GaP in F-43m, Si on P's site at the Ga core of the perfect 60° dislocation, Burgers vector 1/2⟨110⟩, line along ⟨110⟩, glide plane (111), core structure: glide set, with a 5/7 ring and a single period, one defect per 15.4 Å of line / DFT (r2SCAN) / shortest interatomic distance from Si in the bulk crystal (charge state -1) 2.35 angstrom / Löwdin partial charge of Si in the bulk for the -1 charge state -0.08 e